We ran DFT-HSE06 on BaBi₂O₆ in No. 162 and found that its formation energy per atom is -1.3 eV atom⁻¹. When the (011) surface of Hf2Co2Zn in Immm is calculated with DFT-r2SCAN, the surface energy σ is 2.2 J m-2.